According to PBEsol, zirconium(IV) sulfide [Fm-3m, no. 225] (remark: doubtful) has an electronic density of states near the Fermi level (within about 0.2 eV) of 0.193 states/eV per atom.